{"formula": "ordered SrTe0.5Se2.5", "sg": "#35", "xc": "B3LYP", "remark": "doubtful: it includes the strain energy of another functional's geometry", "ΔE_mix vs. P-421m SrTe3 and P-421m SrSe3 [meV/atom]": -18.58}